Computed values

compound & case & theory & remark & result \\
\hline
bare Ru(0001) & surface Ru atom (bonded to 9 Ru, and to C of the adsorbate; level with the adsorbate-free surface's top heavy atom; one of 4 alike) beside reacted Pt(MeCp)Me3 (split into C2H6Pt (on Ru), C6H7 (on Ru) and CH3 (on Ru)), coverage 0.99 per nm² & r2SCAN ΔSCF on r2SCAN+rVV10 geometries & its lab check passed, but had no case like this; other products may be lower & Ru 3d5/2 core-level binding energy (CLBE, Fermi-level reference, aligned to one measured peak) 279.71 eV; Ru 3d5/2 CLS relative to the substrate component -0.28 eV; initial-state component of the Ru 3d5/2 binding energy shift with respect to the substrate line -0.23 eV; screening component of the substrate-referenced ruthenium 3d5/2 binding-energy shift -0.05 eV \\
clean RuAl(110) & surface Ru atom (bonded to 6 Al and 4 Ru, and to O of the adsorbate; 0.1 Å above the adsorbate-free surface's top heavy atom) beside intact adsorbed CO2, coverage 1.00 per nm² & r2SCAN ΔSCF on r2SCAN+rVV10 geometries & its lab check passed, but had no case like this; its calibration, in a metal, may not carry over & Ru 3d5/2 core-level binding energy (CLBE, Fermi-level reference, aligned to one measured peak) 278.87 eV \\